Computed values

formula; space group; case; theory; remark; ⁶⁹Ga nuclear quadrupole coupling eQV_zz/h [MHz]; net unpaired spin inside the atomic Voronoi polyhedron [electrons]
gallium nitride; -; S-vacancy pair (SN–VN), charge +1, spin 1/2, about C1 symmetry, nucleus: Ga with 4 N at 1.94 to 1.95 Å, 5.46 Å from the atom with the most spin; PBEsol on HSE06 geometries; -; 3.01; 0.006
beta-gallium oxide; C2/m, #12; C interstitial defect (Cᵢ), charge +1, spin 1/2, about C1 symmetry, nucleus: Ga with 6 O at 1.92 to 2.14 Å, 4.58 Å from the atom with the most spin; DD-PBE0 on HSE06 geometries; this charge is never the stable one; 13.2; 0.004